{"formula": "the aqueous cleavage of the Si-O bond of SiF3-OPO(OH)2 (a cluster model of phosphosilicate glass) by water", "case": "3 further explicit waters, in pure water, associative path", "xc": "ωB97M-V/SMD//B3LYP-D4", "remark": "this method missed its lab check", "electronic energy of the product complex relative to the isolated reactants [kJ/mol]": -81.0}